compound  space group  functional  remark  ω_max(Γ) [1/cm]
PbHg3ZnS5  R3m  DFT (PBEsol)  without LO-TO splitting  317